DFT results

NiHfSc, (001)-cut slab, around 8 Å in thickness, indices relative to the ordered structure's axes by DFT-HSE06 → work function 2.96 eV
monoclinic CdZnS2 [#6] by DFT-r2SCAN → electron effective mass 0.17 m_e
Ni2ZrGe2 [P4/nmm] by DFT-r2SCAN → density of states within about 0.4 eV of the Fermi level 0.502 states/eV per atom
orthorhombic Co2LaAsN [#63] by r2SCAN+rVV10 → volume 14.4 Å³/atom
monoclinic GaPd6CaSr [#8] by DFT-r2SCAN → formation energy -0.64 eV/atom
rhombohedral AgAuMgBa [#160], neutral Mg monovacancy, 32 atoms per supercell, pure elements as reference by DFT-PBEsol → formation energy 1.33 eV
rhombohedral SrBa2Si3O9 [#166] by SevenNet-l3i5+D3(BJ) (machine-learned potential) → elastic constant C44 65.61 GPa, highest zone-centre vibration of the computed cell 811.0 cm⁻¹, energy of mixing from BaSiO3 and SrSiO3 in the R-3m structure 13.87 meV/atom, Poisson's ratio (Hill average) 0.240, longitudinal speed of sound in a polycrystal 6.629 km/s, transverse speed of sound in a polycrystal 3.878 km/s
orthorhombic K5H4F(100) surface [#71], d_slab = 5.9 Å by HISS → electron affinity 0.65 eV
trigonal Al2Ga3Y(11-20) surface [#164], d_slab = 6.8 Å by DFT-r2SCAN → work function 3.89 eV
hexagonal Pt3CaB [#187], neutral H in an interstitial position, 30 atoms per supercell, pure elements as reference by DFT-PBEsol → formation energy 0.36 eV
HfTe4 [P4/mcc], (110) surface, 13.8 Å film by DFT-r2SCAN → mean distance to the nearest neighbour 2.846 Å, distance between the film's outermost nuclei 13.57 Å, shortest distance between two atoms 2.720 Å
monoclinic Ga2In5P3As4 [#8], neutral As monovacancy (site 2 of 4), 42-site supercell by AM05 (remark: doubtful: the moment doesn't fit the electron count, so bands are partly filled on this k-mesh) → net spin moment of the cell 0.556 μB, largest spin moment on one atom 0.108 μB
tetragonal H4CuBO4Cl [#85], neutral B monovacancy, 44-site supercell by r2SCAN+D3(BJ) → calculated widest gap near the Fermi level 3.390 eV, calculated gap between filled and empty levels 0.000 eV
tetragonal Pd9Cr2Sc [#123] by DFT-PBEsol (remark: not the ground state) → density of states within about 0.4 eV of the Fermi level 1.046 states/eV per atom, spin polarisation near the Fermi level 42.65 %, largest spin moment on one atom 2.803 μB
monoclinic Pb7S3Se4(110) surface [#12], d_slab = 8.3 Å by r2SCAN+rVV10 → electron affinity 3.70 eV
monoclinic ZnCu2SiSTe3 [#8], Sb substitutional on Te (site 1 of 2), on 1 of 12 sublattice sites by DFT-PBEsol → substitution energy 0.81 eV
paramontroseite VO2 [Pnma], Pb substituting for V, 1 in 8 by WC → density of states within about 0.4 eV of the Fermi level 0.437 states/eV per atom, spin polarisation near the Fermi level 77.76 %, net spin moment of the cell 5 μB, largest spin moment on one atom 1.010 μB
trigonal Zn5CdSeTe5 [#156], P substitutional on Se, on 1 of 4 sublattice sites by DFT-r2SCAN → lattice constant a 4.306 Å, lattice constant c 21.28 Å, mean distance from the doped site to its 4 nearest neighbours 2.444 Å, change in volume per atom -0.569 %
trigonal Pt2RhMg3 [#164], Zn substitutional on Mg (next to 4 Pt and 4 Rh), on 1 of 24 sublattice sites by TM → density of states within about 0.4 eV of the Fermi level 0.244 states/eV per atom
tetragonal In9Y2Ca [#123], Sn substitutional on In (site 1 of 4), on 1 of 18 sublattice sites by r2SCAN-L → density of states within about 0.4 eV of the Fermi level 0.473 states/eV per atom
hexagonal SnCoU [#189] by MACE-MPA-0 (machine-learned potential) → formation energy -0.15 eV/atom
Ti3Mo2Pt [Cmmm], (010) surface, 19.9 Å film by DFT-r2SCAN → work function 4.30 eV
triclinic MnCs3O3 [#1] by r2SCAN+rVV10 → largest spin moment on one atom 3.166 μB
triclinic HgMgS2 [#1], Zn substitutional on Mg (site 1 of 2), on 1 of 8 sublattice sites by DFT-PBEsol → substitution energy 1.24 eV